rev-vdW-DF2 predicts that K2PtSSe (space group C2/c) has a shear sound speed (polycrystalline) of 1.909 km/s and a θ_D from the mean sound velocity of 214.7 K. HSE06+D3(BJ) gives sulphur (S) (space group C2221) a calculated E_g (direct) of 2.906 eV. HSE06+D3(BJ) predicts that Pt2SSe5Ta (space group P3m1) (at 3 gigapascals) has a volume per atom of 18.7 Å3/atom. B3LYP predicts that CN (space group Pnnm) (+0.5% uniaxial strain along [010]) has a calculated E_g (direct) of 6.516 eV, an energy difference ΔE with respect to the unstrained lattice of 0.233 meV per atom and a tension-positive uniaxial stress of 2.405 GPa. HSE06 gives CuNiRhZr (space group Pmmm) (uniaxially strained by +4.5% along [001]) a minimum optical phonon frequency ω_min at the Γ point (imaginary modes negative) of 129.9 1/cm. PBEsol predicts that In2AlGaSe4 (space group C2) has an E_form of -0.56 eV atom⁻¹. r2SCAN predicts that GeSi2 (space group I41/amd) (at 1.5 GPa) has a minimum optical phonon frequency ω_min at the Γ point (imaginary modes negative) of 115.1 1/cm, an average κ_L at room temperature of 73.08 W/m-K, a phonon thermal conductivity perpendicular to the c-axis at room temperature of 81.94 W/m-K and a directionally averaged lattice thermal conductivity at room temperature without isotope scattering of 85.61 W/m-K. r2SCAN gives NaRbTe (space group P-62m) an electron band mass of 0.24 mₑ. HSE06 predicts that GaN4Sc3 (space group Cmmm) has a calculated E_g (direct) of 1.586 eV. r2SCAN predicts that BiGa4Sb3 (space group P-43m) has a theoretical density of 5.982 g/cm³, an average nearest-neighbor distance ⟨d_NN⟩ of 2.673 Å, a lattice constant a of 6.187 Å, an average distance between Sb and its 4 nearest neighbours of 2.666 Å and an average distance between Bi and its 4 nearest neighbours of 2.718 Å. HSE12s+SOC gives CuHfInIr (space group F-43m) a volume per atom of 16.7 Å3/atom. EV93 gives Cd5O6Sr (space group C2/m) an electron band mass of 0.21 mₑ. PBEsol predicts that Bi2Ti4O11 (space group C2/m) (+2% biaxial strain in the (001) plane, other dimensions held) has a minimum optical phonon frequency ω_min at the Γ point (imaginary modes negative) of -61.80 1/cm. r2SCAN gives AlPS2Se2 (space group P1) a m_h* (harmonic average over directions) of 0.955 mₑ, an arithmetic mean of the Voigt and Reuss shear moduli of 16.45 GPa, a Hill-averaged Young's modulus of 40.35 GPa, a Poisson's ratio (Voigt–Reuss–Hill average) of 0.226 and a speed of sound (longitudinal, polycrystalline) of 3.855 km/s. HSE06 gives As3B4GaPSb (space group P1) a calculated E_g (direct) of 2.369 eV. r2SCAN+rVV10 predicts that SnSe (space group P3m1) (-2.4% biaxial strain in the (0001) plane) has a lattice strain perpendicular to the (0001) planes of 3.149 %.